Calculated properties

| formula | symmetry | case | functional | remark | result |
|---|---|---|---|---|---|
| a-Si₃N₄ with 4.3 NH₂/nm² and 4.3 NH/nm² | - | trimethylamine adsorbed, cell footprint 1.16 nm² | optB88-vdW//r2SCAN+rVV10 | not checked against measurements; one patch of a glass that a learned potential made; the slab has a lower form | molecular adsorption energy (negative if bound) -0.65 eV |
| gaseous InCl2(OH) | - | name: dichloro(hydroxo)indium | ωB97M-V without VV10//ωB97X-D3(BJ) | not checked against measurements | mean static electronic polarizability 9.87 Å³ |
| amorphous ternary oxide containing gallium and zinc in a mole ratio of 1 to 5 | - | Ga atom (neighbours O at 1.80, 1.83 and 1.89 Å; nearest metal Ga at 2.67 Å; 1.67 Å from the defect) with the most spin in its sphere at an O vacancy (charge +1; the missing O was bonded to 2 Ga and 1 Zn; nearest metals Ga at 1.4 Å, Ga at 1.7 Å, Zn at 2.6 Å, Zn at 3.1 Å and Zn at 3.2 Å) | HSE06 on r2SCAN geometries | not checked against measurements; a learned potential made the glass; the structure isn't a minimum in HSE06; this method's Ga and In couplings were 30 to 70% too small in two measured radicals; the isotropic part lacks core polarization; this form is never the stable one in HSE06 | isotropic ⁶⁹Ga hyperfine coupling 831 MHz; principal ⁶⁹Ga hyperfine value (smallest in size) 763 MHz; principal ⁶⁹Ga hyperfine value (middle in size) 765 MHz; principal ⁶⁹Ga hyperfine value (largest in size) 965 MHz |
| baddeleyite-type HfO₂ | - | nitrogen in an interstitial position, charge 0, spin 1/2, about C1 symmetry, nucleus: N with 1 O at 1.39 Å and 3 Hf at 2.19 to 2.77 Å, part of the defect and with the most spin | DD-PBE0 on HSE06 geometries | - | isotropic ¹⁴N hyperfine coupling a 23.8 MHz; axial ¹⁴N hyperfine coupling b (A∥ = a + 2b) 37.9 MHz; quadrupole coupling eQVzz/h of ¹⁴N -6.22 MHz; net spin on the atom (in its Voronoi cell) 0.705 electrons |
| a-InGaZnO₄:F_i | - | charge -1, as a fluoride ion, with F bonded to Ga at 2.02 Å, In at 2.22 Å, Zn at 2.29 Å | r²SCAN | a learned potential made the glass | highest harmonic wavenumber of the defect's atoms, with the host held 352 cm-1; Bader charge of that F -0.81 e |
| 4H-SiC | P63mc | O on C's site next to interstitial O, 4H polytype, charge 0, C1 but nearly Cs symmetry, local vibrational mode: the 3rd highest of 3, mostly of atoms other than the defect's O and O, in a phonon gap | PBEsol at r2SCAN's lattice | its lab check passed, but had no case like this | harmonic wavenumber 632 cm-1 |
| step in which adsorbed CH₃CHCH₂ and adsorbed O react to give adsorbed CH₂CHCH₂ and adsorbed OH on Cu(111) | - | - | RPBE//rev-vdW-DF2 | not checked against measurements | reaction energy (each species adsorbed separately) -0.03 eV |
| reaction 4/3 AlH3(N(CH3)3)(g) + MoBr4(g) → Mo(s) + 4/3 AlBr3(g) + 4/3 N(CH3)3(g) + 2 H2(g) | - | - | ωB97M-V with measured sublimation enthalpies | this method missed its lab check | reaction enthalpy at 298 K -4.26 eV |
| the gas-phase dissociative electron attachment e⁻ + SiBr(NMe2) → SiBr + NMe2⁻ | - | - | PBE0-D3(BJ)//ωB97X-D3(BJ) | not checked against measurements | thermochemical threshold energy at 0 K 3.45 eV |
| AlP | F4̄3m | N on P's site at the intrinsic stacking fault on (111), net charge 0 e | HSE06 on r2SCAN geometries (VASP) | not checked against measurements | segregation energy (on the site nearest the fault plane, negative if bound) -0.010 eV; segregation energy (on the lowest site near the fault, negative if bound) -0.022 eV |
| non-crystalline Al₂O₃ | - | reaction Al-O + NH3 → Al-NH2 + H-O of one molecule with one Al-O bond, a single 1.75 Å bond, picked for its low product energy, between the attacked Al (bound to 4 O) and the leaving O (bound to 2 Al, bond angle 141°) | PBE0-D3(BJ) on r2SCAN+rVV10 geometries | the same calculation in r2SCAN+rVV10 missed its lab check on reaction energies; a learned potential made the glass; other bonds change too; the search is unsure in glasses with a metal; the molecule splits at another bond first; the attacked bond doesn't fully break | reaction energy (from the free gas and the empty glass, negative if favourable) -0.45 eV |
| AlN | - | defect pair of an aluminum vacancy and silicon substituting for aluminum, most favourable atomic arrangement for each defect charge | DD-r2SCAN | not checked against measurements | relaxation volume (charge -2, Fermi level at the valence band top) 1.8 Å³; relaxation volume (charge -2, Fermi level at the conduction band bottom) -12.2 Å³; slope of the formation energy with tensile biaxial strain in the (001) plane (charge -2, Fermi level at the valence band top) -317 meV/%; slope of the formation energy with tensile strain under uniaxial stress along [100] (charge -2, Fermi level at the valence band top, minimum over orientations) -132 meV/%; slope of the formation energy with tensile strain under uniaxial stress along [100] (charge -2, Fermi level at the valence band top, maximum over orientations) -101 meV/% |
| monoclinic Ga₂O₃ | - | copper substituting for gallium, charge 0, spin 1, on the Ga site with 6 O at a mean 2.00 Å, about Cs symmetry, nucleus: Ga with 6 O at 1.94 to 2.08 Å, 3.07 Å from the atom with the most spin, mean of 2 alike | HSE06 | the isotropic part lacks core polarization | isotropic ⁶⁹Ga hyperfine coupling a -13.9 MHz; axial ⁶⁹Ga hyperfine coupling b (A∥ = a + 2b) 0.28 MHz |
| α-cristobalite SiO2(101) with 4.9 single silanols per nm² | - | etch step (*O)3Si(OH) + H2O(g) + NH3(g) → (*O)2Si(OH)2 + *OH + NH3(g) (H2O breaking the Si-O back bond, with NH3 as the proton's relay), 1.63 nm² cell | rev-vdW-DF2//r2SCAN+rVV10 | not checked against measurements; a better way to the gas may need less | desorption energy of the gaseous product 0.68 eV |
| gas-phase DEA channel SiF(NH₃) + e⁻ → Si(NH₃)⁻ (as loosely bound fragments) + F | - | - | PBE0-D3(BJ)//ωB97X-D3(BJ) | not checked against measurements | thermochemical threshold energy at 0 K 5.14 eV |
| Rh(112) surface | Fm3̄m | vicinal to (111), no surface reconstruction | r2SCAN+rVV10 on rescaled PBEsol geometries | not checked against measurements | surface energy 3.0 J/m2 |
| amorphous ternary oxide containing indium and gallium in a mole ratio of 3 to 1 | - | Ga atom (with a share of the trapped electrons; neighbours O at 1.88, 1.90 and 1.93 Å; nearest metal In at 2.69 Å; 1.7 Å from the defect) at an O vacancy holding one H (charge -1; as H on metal; the missing O was bonded to 1 In and 2 Ga; nearest metals Ga at 1.7 Å, Ga at 1.9 Å, In at 2.0 Å, In at 3.2 Å and Ga at 3.2 Å) | r²SCAN | not checked against measurements; a learned potential made the glass; it may ionize in a larger cell; metals trap two of the electrons, and in HSE06 such forms are almost never as stable as charge +1; without the cell's charged background, about 0.2 eV higher per unit of positive charge; with the core hole its sign may differ | initial-state Ga 1s binding-energy shift (relative to its element's mean in the defect-free film) -0.09 eV; initial-state Ga 1s binding-energy shift (relative to the same atom without the defect) -0.10 eV |
| InAs | - | chlorine in an interstitial position, Δμi = 0 for all elements, relative to the elemental phases | rev-vdW-DF2 with HSE06 band edges | a lower state may be missing; not checked against measurements | formation energy with Fermi level in mid gap 0.26 eV; most stable charge with Fermi level in mid gap 1 e |
| HF-induced splitting of GeF₃-SnH₃ (GeSn model cluster) at its Ge–Sn bond under aqueous conditions | - | 3 extra explicit H2O, [etchant] = 1 M, associative pathway | r2SCAN-D4/SMD//B3LYP-D4 | this method missed its lab check | Gibbs energy of the reactant complex relative to the separated reactants (25 °C) 31.0 kJ/mol; Gibbs energy of the first intermediate relative to the separated reactants (adduct, 25 °C) 26.9 kJ/mol; Gibbs energy of the second transition state relative to the separated reactants (Ge-F forms and H transfer, 25 °C) 61.7 kJ/mol; Gibbs energy of the second intermediate relative to the separated reactants (adduct, 25 °C) 41.2 kJ/mol; Gibbs energy of the third transition state relative to the separated reactants (Ge-Sn breaks, 25 °C) 158.7 kJ/mol; Gibbs energy of the third intermediate relative to the separated reactants (with the bond broken and a new group on the center, 25 °C) 145.3 kJ/mol |
| pair of neutral Sc and Ta atoms in vacuum | - | classical trajectories on the repulsive branch of the lowest potential curve found, at the stated c.m. energy | scalar-relativistic CCSD(T) | not checked against measurements; less sure, as one determinant describes the pair poorly | momentum-transfer cross section (at 100 eV) 4.12 Å²; momentum-transfer cross section (at 300 eV) 2.61 Å²; momentum-transfer cross section (at 1000 eV) 1.45 Å²; momentum-transfer cross section (at 3000 eV) 0.770 Å² |
| GaN (P63mc) with Sn on 6.25% of the Ga sites (2.7×10²¹ cm⁻³) | - | periodic array of neutral dopants, at the undoped r2SCAN lattice, no spin-orbit coupling | r²SCAN | the same calculation in HSE06 missed its lab check | optical effective mass of the electrons 0.727 m_e; unscreened plasma energy 2.28 eV |
| bare Ru(0001) slab | - | reaction SiMe3Cl → SiC2H6* + CH3* + Cl* (SiMe3Cl = chlorotrimethylsilane), 1.01 nm² slab cell, gas phase at 10 Pa | transition-state theory on rev-vdW-DF2//r2SCAN+rVV10 | this method missed its lab check on sticking probabilities; other bonds change too; with estimated vibrations | log10 of the net rate per site in s⁻¹, ignoring competing reactions (150 °C) 0.6; log10 of the net rate per site in s⁻¹, ignoring competing reactions (250 °C) 0.5; log10 of the net rate per site in s⁻¹, ignoring competing reactions (350 °C) 0.5; log10 of the net rate per site in s⁻¹, ignoring competing reactions (450 °C) 0.5 |
| gaseous GeH3(SiMe3) | - | name: (trimethylsilyl)germane | CCSD(T)//ωB97X-D3(BJ) | not checked against measurements | adiabatic ionization energy 8.57 eV |
| the gas-phase reaction MoF5(OH) → MoF5 + OH | - | - | a collision-limit estimate on ωB97M-V//PBE0-D3(BJ) | not checked against measurements | log10 of an upper bound on the high-pressure rate constant in s⁻¹ (200 °C) -10.5; log10 of an upper bound on the high-pressure rate constant in s⁻¹ (300 °C) -5.5; log10 of an upper bound on the high-pressure rate constant in s⁻¹ (400 °C) -2.0 |
| amorphous In-Ga-Zn-O (In:Ga:Zn = 5:1:6) | - | O atom (bonded to 3 In and 1 Zn; 3.96 Å from the defect) at an O vacancy holding two H (charge 0; as two H on metals; the missing O was bonded to 2 In and 1 Ga; nearest metals Ga at 1.8 Å, In at 2.1 Å, Zn at 3.0 Å, In at 3.2 Å and Zn at 3.4 Å) | HSE06 on r2SCAN geometries | such values missed their lab check; a learned potential made the glass; includes a lasting rearrangement of the glass | quadrupole coupling C_Q of ¹⁷O -3.23 MHz |
| SiO₂ on (001)-oriented Si₀.₅Ge₀.₅ strained to match the silicon lattice | - | O atom (bonded to 2 Si at 1.57 to 1.75 Å with an angle of 136°; 2.3 Å from the defect's centre; 3.1 Å into the amorphous SiO2 from the interface) at interstitial H (charge -1; 4.5 Å into the amorphous SiO2 from the interface) in a stack | PBEsol ΔSCF on HSE06 geometries | atoms' shifts narrowly missed their lab check; one small model of the interface; the alloy is an ordered stand-in | core-level O 1s binding-energy shift (relative to the mean line inside the amorphous SiO2 without the defect) -2.54 eV; initial-state part of the O 1s shift (relative to the mean line inside the amorphous SiO2 without the defect) -2.20 eV; final-state (screening) part of the O 1s shift (relative to the mean line inside the amorphous SiO2 without the defect) -0.34 eV |
| amorphous In-Ga-Zn-O (In:Ga:Zn = 3:1:1) | - | O atom (bonded to 2 In, 1 Ga and 1 Zn at 1.91 to 2.24 Å) (the higher in coupling of 2 such), quenched structure 1, no defects | r²SCAN | such values missed their lab check; a learned potential made the glass | quadrupole coupling C_Q of ¹⁷O 2.91 MHz; field-gradient asymmetry η 0.37 |
| reaction Ti(NH3)CpCl3* → TiCpCl3* + NH3* on N/Ti-terminated TiN(100) | - | - | optB88-vdW//rev-vdW-DF2 | the same calculation in rev-vdW-DF2 missed its lab check | activation barrier from the adsorbed reactant 0.27 eV |
| reaction SiCl3N(CH3)2* → SiCl2N(CH3)2* + Cl* on Si-terminated ZrSi2(021) (axes c < a < b) | - | - | harmonic transition-state theory on rev-vdW-DF2 | this method missed its lab check on barriers | log10 of the forward rate constant in s⁻¹ (200 °C) 7.9; log10 of the forward rate constant in s⁻¹ (300 °C) 8.6; log10 of the forward rate constant in s⁻¹ (400 °C) 9.2; log10 of the backward rate constant in s⁻¹ (300 °C, per site at unit coverages) -3.8; log10 of the reaction probability per collision from the gas (300 °C) -3.4 |
| single Ta adatom on the Si-terminated (101̄1) surface of C40-TaSi₂ | - | lowest-energy displacement pattern found for the top atoms in the termination's own unit cell | RPBE | the same calculation in r2SCAN missed its lab check on pure metals' adatoms; its lowest form is Ta on Si's site plus Si adatom; a lower path may exist | saddle-point energy relative to the unreconstructed defect (across [010]) 1.34 eV |
| gas-phase reaction W(OMe)6 → W(OMe)5 + OMe | - | - | ωB97M(2)//PBE0-D3(BJ) | not checked against measurements | bond dissociation enthalpy at 298 K 329.5 kJ/mol |
| WF₆ adsorbed on the clean In₀.₅Ga₀.₅As(110) surface | - | coverage 0.69 × 10¹⁴ cm⁻², molecular state | r2SCAN+rVV10 | the alloy is an ordered stand-in | net Bader charge on the adsorbate -0.57 e; vacuum level shift on adsorption 0.44 eV |